Calculated properties

crystal & case & theory & remark & result \\
\hline
the aqueous reaction H3PO4 + SiF(OH)2(NHSiH3) → SiH3(NH2) + SiF(OH)2(OP(O)(OH)2) & undissociated molecules at 1 mol/L in pure water, no explicit solvent & PBE0-D3(BJ)/SMD//B3LYP-D4 & checked against only a few measurements & Gibbs energy of reaction at 25 °C -20.4 kJ/mol \\
formation of Si(OH)(OSiH$_3$)$_3$ and H$_2$ from H$_2$O and SiH(OSiH$_3$)$_3$ in aqueous solution & non-ionized species at 1 mol·L⁻¹ in pure water, solvent not modeled explicitly & r2SCAN-D4/SMD//B3LYP-D4 & checked against only a few measurements & Gibbs energy of reaction at 25 °C -92.1 kJ/mol \\
the aqueous reaction HF + Sn(OH)3(OIn(OH)2(H2O)) → In(OH)3(H2O) + SnF(OH)3 & undissociated molecules at 1 mol/L in pure water, no explicit solvent & r2SCAN-D4/SMD//B3LYP-D4 & checked against only a few measurements; the continuum hydrates HF too weakly & Gibbs energy of reaction at 25 °C -24.6 kJ/mol \\
the aqueous reaction SiF(NHSiH3)3 + H2O → SiH3(NH2) + SiF(OH)(NHSiH3)2 & undissociated molecules at 1 mol/L in pure water, no explicit solvent & ωB97M-V/C-PCM//B3LYP-D4 & checked against only a few measurements & Gibbs energy of reaction at 25 °C -39.2 kJ/mol \\
H$_2$O + Y(OH)$_2$(OHf(OH)$_3$)(H$_2$O) → Hf(OH)$_4$ + Y(OH)$_3$(H$_2$O) in aqueous solution & non-ionized species at 1 mol·L⁻¹ in pure water, solvent not modeled explicitly & ωB97M-V/SMD//B3LYP-D4 & checked against only a few measurements & Gibbs energy of reaction at 25 °C 10.3 kJ/mol; electronic energy of reaction 48.4 kJ/mol \\
aqueous-phase reaction between H$_3$PO$_4$ and GeF(OH)$_3$ giving P(O)(OH)$_2$(OGe(OH)$_3$) and HF & non-ionized species at 1 mol·L⁻¹ in pure water, solvent not modeled explicitly & DLPNO-CCSD(T)/CBS//B3LYP-D4 plus ωB97M-V/SMD solvation & checked against only a few measurements; the continuum hydrates HF too weakly & Gibbs energy of reaction at 25 °C 24.8 kJ/mol \\
reaction of Hf(OH)$_3$(OHfF(OH)$_2$) with H$_2$O in water to yield HfF(OH)$_3$ and Hf(OH)$_4$ & non-ionized species at 1 mol·L⁻¹ in pure water, solvent not modeled explicitly & DLPNO-CCSD(T)/CBS//B3LYP-D4 plus ωB97M-V/SMD solvation & checked against only a few measurements & Gibbs energy of reaction at 25 °C 11.0 kJ/mol \\
aqueous reaction H11N5Si3 (SMILES N[Si]1(N)N[SiH2]N[SiH2]N1) + H3PO4 → Si(NH2)2(OP(O)(OH)2)(NHSiH2NHSiH2NH2) & non-ionized species at 1 mol·L⁻¹ in pure water, solvent not modeled explicitly & r2SCAN-D4/SMD//B3LYP-D4 & checked against only a few measurements & Gibbs energy of reaction at 25 °C -71.4 kJ/mol \\
formation of Si(CH$_3$)(NH$_2$)(OSiH$_3$)$_2$ and SiH$_3$(OH) from Si(CH$_3$)(OSiH$_3$)$_3$ and NH$_3$ in aqueous solution & non-ionized species at 1 mol·L⁻¹ in pure water, solvent not modeled explicitly & ωB97M-V/SMD//B3LYP-D4 & checked against only a few measurements & Gibbs energy of reaction at 25 °C 54.8 kJ/mol; electronic energy of reaction 60.3 kJ/mol \\
reaction Si(OH)$_3$(OB(OH)$_2$) + H$_2$O$_2$ → B(OH)$_2$(OOH) + Si(OH)$_4$ in aqueous solution & non-ionized species at 1 mol·L⁻¹ in pure water, solvent not modeled explicitly & DLPNO-CCSD(T)/CBS//B3LYP-D4 plus ωB97M-V/SMD solvation & checked against only a few measurements & Gibbs energy of reaction at 25 °C 6.0 kJ/mol \\
reaction SiF$_3$(N(SiH$_3$)$_2$) + H$_2$O$_2$ → SiF$_3$(OOH) + SiH$_3$(NHSiH$_3$) in aqueous solution & non-ionized species at 1 mol·L⁻¹ in pure water, solvent not modeled explicitly & r2SCAN-D4/SMD//B3LYP-D4 & checked against only a few measurements & Gibbs energy of reaction at 25 °C -3.1 kJ/mol \\
formation of SiF(SiH$_3$)$_2$(OSiH$_3$) and H$_2$ from HF and SiH(SiH$_3$)$_2$(OSiH$_3$) in aqueous solution & non-ionized species at 1 mol·L⁻¹ in pure water, solvent not modeled explicitly & ωB97M-V/C-PCM//B3LYP-D4 & checked against only a few measurements & Gibbs energy of reaction at 25 °C -110.2 kJ/mol \\
formation of SiH$_3$(OH) and Si(OH)$_3$(OSiH$_3$) from H$_2$O and Si(OH)$_2$(OSiH$_3$)$_2$ in aqueous solution & non-ionized species at 1 mol·L⁻¹ in pure water, solvent not modeled explicitly & LC-ωPBE-D3(BJ)/SMD//B3LYP-D4 & checked against only a few measurements & Gibbs energy of reaction at 25 °C 8.9 kJ/mol \\
the aqueous reaction NH2OH + Ge(OH)2(GeH3)2 → Ge(OH)2(GeH3)(ONH2) + GeH4 & undissociated molecules at 1 mol/L in pure water, no explicit solvent & PBE0-D3(BJ)/SMD//B3LYP-D4 & checked against only a few measurements & Gibbs energy of reaction at 25 °C -4.3 kJ/mol \\
formation of CH$_3$COOH and Si(GeH$_3$)$_3$(OSiH$_2$OH) from CH$_3$C(O)OOH and Si(GeH$_3$)$_3$(SiH$_2$OH) in aqueous solution & non-ionized species at 1 mol·L⁻¹ in pure water, solvent not modeled explicitly & ωB97M-V/C-PCM//B3LYP-D4 & checked against only a few measurements & Gibbs energy of reaction at 25 °C -505.3 kJ/mol \\
formation of Si(OCH$_3$)(OSiH$_3$)$_3$ and H$_2$SO$_4$ from Si(CH$_3$)(OSiH$_3$)$_3$ and S(O)$_2$(OH)(OOH) in aqueous solution & non-ionized species at 1 mol·L⁻¹ in pure water, solvent not modeled explicitly & ωB97M-V/C-PCM//B3LYP-D4 & checked against only a few measurements & Gibbs energy of reaction at 25 °C -345.0 kJ/mol \\
aqueous reaction H13FSi9 (SMILES F[Si]12[SiH2][SiH]3[SiH2][SiH]([SiH2][SiH]1[SiH2]3)[SiH2]2) + H2O2 → H13FOSi9 (SMILES F[Si]12O[SiH2][SiH]3[SiH2][SiH]([SiH2][SiH]1[SiH2]3)[SiH2]2) + H2O & non-ionized species at 1 mol·L⁻¹ in pure water, solvent not modeled explicitly & ωB97M-V/C-PCM//B3LYP-D4 & checked against only a few measurements & Gibbs energy of reaction at 25 °C -510.0 kJ/mol \\
reaction of Sn(OH)$_2$(CH$_3$)(OSn(OH)$_3$) with H$_2$O in water to yield Sn(OH)$_3$(CH$_3$) and Sn(OH)$_4$ & non-ionized species at 1 mol·L⁻¹ in pure water, solvent not modeled explicitly & ωB97M-V/C-PCM//B3LYP-D4 & checked against only a few measurements & Gibbs energy of reaction at 25 °C -2.3 kJ/mol \\
formation of SiH$_3$F and SiH$_3$(OH) from HF and SiH$_3$(OSiH$_3$) in aqueous solution & non-ionized species at 1 mol·L⁻¹ in pure water, solvent not modeled explicitly & DLPNO-CCSD(T)/CBS//B3LYP-D4 plus ωB97M-V/SMD solvation & checked against only a few measurements; the continuum hydrates HF too weakly & Gibbs energy of reaction at 25 °C -24.0 kJ/mol \\
aqueous reaction HF + [Si(OH)3(OAl(OH)3)]⁻ → Si(OH)4 + [AlF(OH)3]⁻ & non-ionized species at 1 mol·L⁻¹ in pure water, solvent not modeled explicitly & PBE0-D3(BJ)/SMD//B3LYP-D4 & checked against only a few measurements; the continuum hydrates HF too weakly; continuum solvation is poor at so high a charge & Gibbs energy of reaction at 25 °C -39.5 kJ/mol \\
the aqueous reaction H3PO4 + SiH3(OH) → H2O + P(O)(OH)2(OSiH3) & undissociated molecules at 1 mol/L in pure water, no explicit solvent & PBE0-D3(BJ)/SMD//B3LYP-D4 & checked against only a few measurements & Gibbs energy of reaction at 25 °C 2.3 kJ/mol \\
formation of HF and SiH(OH)(SiH$_3$)$_2$ from SiHF(SiH$_3$)$_2$ and H$_2$O in aqueous solution & non-ionized species at 1 mol·L⁻¹ in pure water, solvent not modeled explicitly & ωB97M-V/C-PCM//B3LYP-D4 & checked against only a few measurements & Gibbs energy of reaction at 25 °C 29.2 kJ/mol \\
formation of SiH$_3$(NH$_2$) and Si(OH)(OSiH$_3$)$_3$ from H$_2$O and Si(OSiH$_3$)$_3$(NHSiH$_3$) in aqueous solution & non-ionized species at 1 mol·L⁻¹ in pure water, solvent not modeled explicitly & PBE0-D3(BJ)/SMD//B3LYP-D4 & checked against only a few measurements & Gibbs energy of reaction at 25 °C -31.2 kJ/mol \\
the aqueous reaction Si(OH)3(CH2CH3) + H2O → CH3(CH3) + Si(OH)4 & undissociated molecules at 1 mol/L in pure water, no explicit solvent & ωB97M-V/C-PCM//B3LYP-D4 & checked against only a few measurements & Gibbs energy of reaction at 25 °C -113.2 kJ/mol \\